PdNa$_2$I$_6$ (space group R$\bar{3}$, No. 148); rev-vdW-DF2; compression modulus 16 GPa
COSe (space group R3m, No. 160); r2SCAN+D3(BJ); compression modulus 7 GPa
K2PdF3Cl (space group Amm2); WC; compression modulus 22 GPa
A15 tungsten; GFN1-xTB (tight binding); compression modulus 274 GPa [experiment: W (Im-3m): bulk modulus 310 GPa (soft)]
Ag$_3$Au$_2$Ni$_4$ (space group C2/m, No. 12); EAM (force field); compression modulus 137 GPa
zinc-blende Sn$_{0.5}$Ge$_{0.5}$; PET-OMAD-S (machine-learned potential); compression modulus 49 GPa
InCuIrTi (space group F$\bar{4}$3m, No. 216), lattice fixed to that of ZrIrCuIn; optPBE-vdW; compression modulus 100 GPa
CrAgTe$_2$ (space group R$\bar{3}$m, No. 166); DFT (r2SCAN); compression modulus 47 GPa
CoMo$_5$Ta$_2$ (space group Pmmm, No. 47); EAM (force field); compression modulus 221 GPa
ordered GaP$_{0.5}$As$_{0.5}$ (space group R$\bar{3}$m, No. 166); PET-OMat-S+D3(BJ) (machine-learned potential); compression modulus 67 GPa
BaSrCaPbSe4 (space group P-1), P-1 order; PET-MAD-S 1.6+D3(BJ) (machine-learned potential); compression modulus 48 GPa
Ta2FeZn (space group P4/mmm); MACE-MPA-0 (machine-learned potential); compression modulus 166 GPa
AgPdF$_4$ (space group C2/m, No. 12); PET-OMat-S (machine-learned potential); compression modulus 54 GPa
IrGeTe$_4$ (space group P2/m, No. 10), lattice fixed to that of IrSnTe$_4$; rVV10; compression modulus 37 GPa
CuCo$_9$WTi (space group R3m, No. 160); DFT (PBEsol); compression modulus 243 GPa
NiLaO$_6$Br (space group P312, No. 149), lattice fixed to that of LaNiO$_6$I; DFT (r2SCAN); compression modulus 105 GPa
Ba$_2$LiO$_6$I (space group Fm$\bar{3}$m, No. 225); DFT (PBEsol); compression modulus 87 GPa
CsCl-type GaRh; DFT (r2SCAN); compression modulus 209 GPa
mercury sulfide (space group I$\bar{4}$m2, No. 119); DFT (PBEsol); compression modulus 60 GPa [experiment: HgS (α (cinnabar), P3121): bulk modulus 19.4 GPa (298 K)]
BaRa2In3Si3H3 (space group R3); DFT (r2SCAN); compression modulus 44 GPa
Cu$_3$W (space group Pmmn, No. 59), lattice fixed to that of WNi$_3$; EAM (force field) (remark: doubtful: it relaxed to a cell whose proportions differ from the given one's by over 8%); compression modulus 209 GPa
Ni$_4$Ta (space group R$\bar{3}$m, No. 166); DFT (r2SCAN); compression modulus 192 GPa
La$_4$SbP$_2$S (space group P2/m, No. 10); DFT (r2SCAN); compression modulus 71 GPa
Cu2CdGeS3Se (space group Cm); hybrid DFT (HSE06); compression modulus 68 GPa
GaTaTiC (space group P$\bar{3}$m1, No. 164); PET-MAD-S 1.6 (machine-learned potential); compression modulus 158 GPa
MoTa$_8$ (space group I4/mmm, No. 139); DFT (PBEsol); compression modulus 214 GPa
Re3Ir (space group Pm-3m), on the lattice of Mn3Ir; DFT (r2SCAN); compression modulus 337 GPa
Pd$_2$Zr$_2$La (space group I4/mmm, No. 139); PET-OMat-S (machine-learned potential); compression modulus 90 GPa
Pd (space group Fm-3m); MEAM (force field) (remark: doubtful: the differences between the cells may be largely numerical noise or rounding); compression modulus 196 GPa [experiment: bulk modulus 193.1 GPa (fcc, 298 K, derived from single-crystal elastic constants)]
ordered In$_{0.5}$Ga$_{0.5}$Cl$_3$ (space group C2, No. 5); DFT-LDA; compression modulus 22 GPa
ZnCdLa$_2$As$_2$O$_2$ (space group P$\bar{4}$m2, No. 115); BEEF-vdW; compression modulus 63 GPa
Ta$_5$Se$_4$ (space group I4/m, No. 87); DFT (PBEsol); compression modulus 146 GPa